{"formula": "HfZrC (11-20) surface", "sg": "P3m1", "case": "film thickness 8.2 Å", "xc": "HISS", "electronic DOS in a window of about ±0.2 eV centered on the Fermi energy [states/eV per atom]": 0.538}
{"formula": "CoAu2CuSn4", "sg": "P3m1", "xc": "PBEsol", "enthalpy of formation [eV atom⁻¹]": -0.15}
{"formula": "Ni2Zr2Ge3", "sg": "P21/m", "case": "Au_{Ni}, 1 out of 8", "xc": "LDA", "remark": "doubtful: it includes the strain energy of another functional's geometry", "energy of substitution [eV]": 1.20}
{"formula": "SrTiN2", "case": "(100) film, approximately 10 Å thick, with Hf on the outermost Ti sites", "xc": "HISS+SOC", "calculated E_g (direct) [eV]": 2.501}
{"formula": "Ca2SCl2", "sg": "R-3m", "case": "sheet, number of layers: 2", "xc": "PBEsol+D3(BJ)", "calculated E_g (direct) [eV]": 4.140}
{"formula": "iron(II) molybdate", "sg": "F-43m", "xc": "PBEsol", "unit cell dimension a [Å]": 8.436}
{"formula": "K2Sn4Se5S3", "sg": "P1", "xc": "PET-MAD-S 1.6 (machine-learned potential)", "v_t (polycrystal) [km s⁻¹]": 1.475, "elastic Debye temperature θ_D [K]": 154.3}
{"formula": "CsAcSSe (11-20) surface", "sg": "R3m", "case": "film thickness 6.7 Å", "xc": "PBEsol", "surface energy σ [J m⁻²]": 0.60}
{"formula": "MgRh2In", "sg": "P4/mmm", "case": "neutral V_{In}, supercell size: 32 atoms, reference: pure elements", "xc": "PBEsol", "formation energy [eV]": 4.14}
{"formula": "ε-titanium monoxide", "case": "Fe_{Ti} (6-fold site), 1 out of 18", "xc": "HISS", "maximum local spin moment [μB]": 3.515}
{"formula": "BaAl2S4", "case": "(100) film, about 8 Å thick (on the ordered crystal's own axes), with Se for the outermost S", "xc": "TASK", "electron affinity χ [eV]": 1.45}
{"formula": "TlIn5S6", "sg": "P21/m", "case": "Cd substituting for In (site 4 of 5), 1 in 20", "xc": "PBEsol", "remark": "doubtful: the moment doesn't fit the electron count, so bands are partly filled on this k-mesh", "total spin moment per cell [μB]": 0.555, "maximum local spin moment [μB]": 0.056}
{"formula": "YScPt (10-10) surface", "sg": "P-62m", "case": "film thickness 6.1 Å", "xc": "r2SCAN+SOC", "electronic DOS in a window of about ±0.2 eV centered on the Fermi energy [states/eV per atom]": 1.309}
{"formula": "Hf2PtS3Se3", "sg": "Cm", "case": "sheet, number of layers: 1", "xc": "rVV10", "ionization potential (IP) [eV]": 5.77}
{"formula": "YAuO2 (10-10) surface", "sg": "R-3m", "case": "film thickness 10.2 Å", "xc": "PBEsol", "surface energy σ [J m⁻²]": 1.76}
{"formula": "LaPtSiGe", "sg": "Amm2", "xc": "BEEF-vdW", "electronic DOS in a window of about ±0.4 eV centered on the Fermi energy [states/eV per atom]": 0.392}